formula	space group	system	functional	remark	hole mass (harmonic mean over directions) [m_e]
K₄ZnP₂	R3̄m, rhombohedral	shear strain of +4.5% between the [0001] and [11̄00] directions	DFT (PBE)	doubtful	2.507